Calculated properties

Crystal  Space group  System  Theory  Result
BaRuBe12  Fm-3c  -  r²SCAN  net magnetic moment 0.00 μB per atom
CdFe2Te4  Pmn21  -  r²SCAN  density 5.54 g/cm³; energy above competing phases 93 meV/atom; cohesive energy 2.93 eV/atom
BaAgZnO3  Cm  -  r²SCAN  calculated band gap 0.00 eV
Y2GeTe4  C2  -  r2SCAN+rVV10  formation energy -1.18 eV per atom
SbSI  Pnma  (101) surface plane  r²SCAN  ionization potential 6.17 eV
CaNb6Ga  P4/nmm  -  r²SCAN  volume 19.5 Å³ per atom
Pb5O4  Pmmn  -  r2SCAN+rVV10  density 9.57 g/cm³; energy above competing phases 14 meV/atom; cohesive energy 4.11 eV/atom; states at Fermi level 0.06 per eV per atom
SrCaPd2O5  P-1  -  r²SCAN  volume 14.6 Å³ per atom